We ran r2SCAN ΔSCF on r2SCAN+rVV10 geometries on a surface Ge atom (bonded to 3 Ge, and to S of the adsorbate; 0.7 Å below the adsorbate-free surface's top heavy atom) beside reacted SF4 (split into F2S (on Ge) and 2 × F (on Ge)) on clean Ge(100)-p(2×2) with buckled dimers (coverage = 0.78/nm2) (remark: its lab check passed, but had no case like this; a 3p hole stands in for the 3d one; other products may be lower) and found that its core-level Ge 3d5/2 binding energy (from the vacuum level of the adsorbate-free surface, calibrated to one measured line) is 34.44 eV, its core-level Ge 3d5/2 binding-energy shift (relative to the substrate's own line) is 0.64 eV, its initial-state part of the Ge 3d5/2 shift (relative to the substrate's own line) is 0.57 eV and its final-state (screening) part of the Ge 3d5/2 shift (relative to the substrate's own line) is 0.07 eV.